Calculations on Cu3LaAl2O6 (C2/m, no. 12) with DFT-PBEsol yield an isotropic aggregate V_S of 3.209 km s⁻¹ and a θ_D from elastic constants of 466.9 K.
Calculations on CuRh3 (Pm-3m, no. 221) with DFT-PBEsol yield an isotropic aggregate V_S of 3.035 km s⁻¹ and a θ_D from elastic constants of 428.8 K.
With DFT-PBEsol, we obtain for Hf3TaB8 (P6/mmm) an isotropic aggregate V_S of 4.575 km s⁻¹ and a θ_D from elastic constants of 706.4 K.
Calculations on Cs3RbBr4 (Pm-3m) with DFT-PBEsol yield an isotropic aggregate V_S of 1.262 km s⁻¹ and a θ_D from elastic constants of 117.9 K.